First-principles data

OsSi (osmium monosilicide) [Pm$\bar{3}$m, No. 221], site-exchange disorder, LRO parameter η = 0.75 (η = 1 perfectly ordered, η = 0 random), spins initialized parallel
functional: GGA-PBEsol
remark: the lattice partly rebuilt itself on relaxing; relaxed without spin
typical Os–Os NN distance: 2.80 angstrom
typical distance d(Os–Si) to the closest Si atom: 2.43 angstrom
typical Si–Si NN distance: 2.64 angstrom